RPBE predicts that the (201) surface of Zr2Pt2In in P4/mbm has a RPBE dissociative adsorption energy of CH4 (adjacent fragments) of 0.44 eV.
RPBE gives Ni2Ga2Ge(01-11) surface in P-3m1 (remark: on (01−11), C next to Ni, H to Ga and Ni) a RPBE dissociative adsorption energy of CH4 (adjacent fragments) of 1.63 eV.
RPBE predicts that Th2Pt2In(201) surface in P4/mbm has a RPBE dissociative adsorption energy of CH4 (adjacent fragments) of 0.76 eV.
RPBE gives the (10-12) surface of AcCuGe in P63/mmc a RPBE dissociative adsorption energy of CH4 (adjacent fragments) of 0.54 eV.
RPBE predicts that the (11-21) surface of TbNiAl in P-62m has a RPBE dissociative adsorption energy of CH4 (adjacent fragments) of 0.09 eV.
RPBE gives Er3Ni2Bi3(010) surface in Imm2 a RPBE dissociative adsorption energy of CH4 (adjacent fragments) of 0.57 eV.